Calculated properties

low-cristobalite SiO2(101) (single-silanol coverage: 4.9 nm⁻²), band of the O-H stretch of weakly hydrogen-bonded OH bonded to Si (the higher in wavenumber of 2 such; 2 modes per cell) at the reacting site after the step O-Ru(C5H5)* + HCOOH → O-Ru(O2CH)* + CpH (earlier: RuCp2 binds at O-H and loses Cp as CpH), 1.6 nm² cell | r2SCAN+rVV10 (remark: such values missed their lab check in r2SCAN+rVV10; the product may have lower forms) | mean harmonic wavenumber weighted by IR intensity: 3751 cm^-1 | ω_harm (D in place of H): 2732 cm^-1